ThBi2 (space group P4/nmm) was studied in PBEsol with the coupling to phonons, where its Sommerfeld constant γ equals 3.43 mJ/(mol K²).

Within PBEsol with the coupling to phonons, Na2PdH5 (space group P4/mmm) is found to have a Sommerfeld constant γ of 1.46 mJ/(mol K²).

Lu2RuIn (space group P4/mmm) was studied in PBEsol with the coupling to phonons, where its Sommerfeld constant γ equals 4.28 mJ/(mol K²).

Within PBEsol with the coupling to phonons, LiZrSiAs (space group P4/nmm) is found to have a Sommerfeld constant γ of 1.92 mJ/(mol K²).